PBEsol gives trigonal Li₂TiF₆ (space group P3̄1m) (applied [0001]–[11̄00] shear of +1.12%) an energy relative to the unstrained structure of 0.170 meV/atom and a shear stress σ_s of 0.479 GPa. SevenNet-l3i5 (machine-learned potential) gives L12 CrNi3 (space group Pm-3m) (+2% uniaxial strain along [001], other dimensions held) an energy relative to the unstrained structure of 3.658 meV/atom and a stress along the uniaxial loading direction (positive for tension) of 5.202 GPa. PET-MAD-S 1.6+D3(BJ) (machine-learned potential) gives trigonal Ca₃Cd₂Cu₂As₄ (space group P3̄m1) (under biaxial strain of -1.5% in the (112̄0) plane) an energy relative to the unstrained structure of 3.685 meV/atom and an average of the two in-plane principal stresses (tension taken as positive) of -1.909 GPa. PBEsol gives rhombohedral Pb₄CdSTe₄ (space group R3̄m) (under biaxial strain of +0.8% in the (0001) plane) an energy relative to the unstrained structure of 0.785 meV/atom and an average of the two in-plane principal stresses (tension taken as positive) of 0.514 GPa. LDA predicts that 2H-WS2 (space group P63/mmc) (-1.5% uniaxial strain along [1-100]) has an energy relative to the unstrained structure of 3.198 meV/atom and a stress along the uniaxial loading direction (positive for tension) of -3.919 GPa. PET-OMat-S (machine-learned potential) predicts that Zn3WN4 (space group I-42m) (-1% biaxial strain in the (100) plane) has an energy relative to the unstrained structure of 1.457 meV/atom and an average of the two in-plane principal stresses (tension taken as positive) of -1.850 GPa. Stillinger-Weber (force field) predicts that wurtzite CdSe (space group P6₃mc) (under biaxial strain of +1% in the (101̄0) plane) has an energy relative to the unstrained structure of 1.842 meV/atom and an average of the two in-plane principal stresses (tension taken as positive) of 1.047 GPa. r2SCAN+rVV10+SOC gives tetragonal CdHg₂ZnTe₄ (space group P4̄m2) (under biaxial strain of -1% in the (110) plane) an energy relative to the unstrained structure of 0.934 meV/atom and an average of the two in-plane principal stresses (tension taken as positive) of -0.461 GPa. LDA gives Sc2YAl2N5 (space group R3m) (-1.5% biaxial strain in the (0001) plane) an energy relative to the unstrained structure of 8.149 meV/atom and an average of the two in-plane principal stresses (tension taken as positive) of -8.143 GPa. PBEsol predicts that hexagonal AgAlO₂ (space group P6₃/mmc) (biaxially strained by +1.5% in the (112̄0) plane, cell otherwise fixed) has an energy relative to the unstrained structure of 6.916 meV/atom and an average of the two in-plane principal stresses (tension taken as positive) of 6.478 GPa. SevenNet-0+D3(BJ) (machine-learned potential) gives rhombohedral InAl₆N₇ (space group R3m) (uniaxial strain ε = +0.5% along [0001]) an energy relative to the unstrained structure of 0.312 meV/atom and a stress along the uniaxial loading direction (positive for tension) of 1.791 GPa. SevenNet-0 (machine-learned potential) gives In3Al2AsSb4 (space group R3m) (+2% biaxial strain in the (10-10) plane, other dimensions held) an energy relative to the unstrained structure of 7.469 meV/atom and an average of the two in-plane principal stresses (tension taken as positive) of 1.752 GPa. PBEsol predicts that monoclinic CsRb₂NbSe₃Te (space group Cm) (uniaxial strain ε = +1% along [010]) has an energy relative to the unstrained structure of 0.162 meV/atom and a stress along the uniaxial loading direction (positive for tension) of 0.134 GPa. r²SCAN predicts that monoclinic InAl₂GaAs₂Sb₂ (space group Pm) (under biaxial strain of -0.75% in the (010) plane) has an energy relative to the unstrained structure of 1.210 meV/atom and an average of the two in-plane principal stresses (tension taken as positive) of -0.949 GPa. PBEsol predicts that tetragonal YInGa₂N₄ (space group I4̄) (under biaxial strain of -2.4% in the (001) plane) has an energy relative to the unstrained structure of 6.518 meV/atom and an average of the two in-plane principal stresses (tension taken as positive) of -3.295 GPa. rVV10 predicts that monoclinic LuBrI₂ (space group P2₁/m) (biaxially strained by +1.5% in the (010) plane, cell otherwise fixed) has an energy relative to the unstrained structure of 1.310 meV/atom and an average of the two in-plane principal stresses (tension taken as positive) of 0.386 GPa. PBEsol gives BaSrO4 (space group Cmmm) (+1% biaxial strain in the (100) plane) an energy relative to the unstrained structure of 1.210 meV/atom and an average of the two in-plane principal stresses (tension taken as positive) of 1.573 GPa. r²SCAN gives tetragonal AgCuCdSiTe₄ (space group I4̄) (under biaxial strain of -1% in the (110) plane) an energy relative to the unstrained structure of 1.524 meV/atom and an average of the two in-plane principal stresses (tension taken as positive) of -0.827 GPa. LDA gives rhombohedral Sr₂TeBr₂ (space group R3̄m) (uniaxial strain ε = +1.5% along [0001]) an energy relative to the unstrained structure of 0.323 meV/atom and a stress along the uniaxial loading direction (positive for tension) of 0.240 GPa. PET-OMat-S (machine-learned potential) predicts that trigonal B₃P₂Sb (space group P3m1) (under biaxial strain of +1.5% in the (0001) plane) has an energy relative to the unstrained structure of 6.081 meV/atom and an average of the two in-plane principal stresses (tension taken as positive) of 4.566 GPa. PET-MAD-S 1.6+D3(BJ) (machine-learned potential) gives rhombohedral Mg₂Cd₃S₃Se₂ (space group R3m) (under biaxial strain of -3% in the (0001) plane) an energy relative to the unstrained structure of 13.42 meV/atom and an average of the two in-plane principal stresses (tension taken as positive) of -2.912 GPa. PBEsol gives tetragonal Sn₂GeSi₅ (space group P4̄2m) (under uniaxial strain of +4.5% in the [110] direction, other dimensions fixed) an energy relative to the unstrained structure of 18.21 meV/atom and a stress along the uniaxial loading direction (positive for tension) of 5.306 GPa. LDA predicts that SiSn (space group P63mc) (-2% biaxial strain in the (0001) plane) has an energy relative to the unstrained structure of 10.30 meV/atom and an average of the two in-plane principal stresses (tension taken as positive) of -3.169 GPa. r²SCAN gives rhombohedral SnSi₇ (space group R3) (under biaxial strain of +1.5% in the (0001) plane) an energy relative to the unstrained structure of 4.471 meV/atom and an average of the two in-plane principal stresses (tension taken as positive) of 2.281 GPa. PET-OMAD-S (machine-learned potential) gives Mg5S2Te3 (space group I-4m2) (+5.4% shear strain between [110] and [001]) an energy relative to the unstrained structure of 4.521 meV/atom and a shear stress σ_s of 0.959 GPa. PBEsol gives rhombohedral In₃Ga₂AsSb₄ (space group R3m) (uniaxial strain ε = -0.75% along [0001]) an energy relative to the unstrained structure of 0.435 meV/atom and a stress along the uniaxial loading direction (positive for tension) of -0.598 GPa. r2SCAN+SOC predicts that sanmartinite (ZnWO₄) (uniaxial strain ε = -2% along [010]) has an energy relative to the unstrained structure of 2.138 meV/atom and a stress along the uniaxial loading direction (positive for tension) of -3.186 GPa. PBEsol predicts that cubic Zn₄OTe₃ (space group P4̄3m) (under biaxial strain of -1.5% in the (001) plane) has an energy relative to the unstrained structure of 1.628 meV/atom and an average of the two in-plane principal stresses (tension taken as positive) of -0.888 GPa. PET-OMat-S (machine-learned potential) predicts that GdTeSe2O (space group P4/nmm) (+1.2% shear strain between [100] and [001]) has an energy relative to the unstrained structure of 0.172 meV/atom and a shear stress σ_s of 0.202 GPa. PET-OMat-S (machine-learned potential) predicts that CuAgB2S2Se2 (space group C2) (-0.8% biaxial strain in the (010) plane) has an energy relative to the unstrained structure of 0.752 meV/atom and an average of the two in-plane principal stresses (tension taken as positive) of -0.879 GPa. PBEsol predicts that orthorhombic Sc₂S₂Te (space group Immm) (biaxially strained by +4.5% in the (100) plane, cell otherwise fixed) has an energy relative to the unstrained structure of 35.74 meV/atom and an average of the two in-plane principal stresses (tension taken as positive) of 4.988 GPa. PET-OMat-S (machine-learned potential) predicts that Sc2Co3Ga (space group R-3m) (-1% uniaxial strain along [1-100]) has an energy relative to the unstrained structure of 0.631 meV/atom and a stress along the uniaxial loading direction (positive for tension) of -1.379 GPa.